formula  space group  case  functional  result
HfTi3V2Ta4C10  Pm, #6  -  r2SCAN  DOS near EF (about ±0.4 eV) 0.319 states/eV per atom; ΔH_mix relative to Ti2VTa2C5 (R3m) and Hf2VTa2C5 (R3m) 7.148 meV/atom
PdAu12In6  R-3, #148  (0001)-oriented surface, slab thickness = 8.0 Å  HSE06  calculated Eg 0.0 eV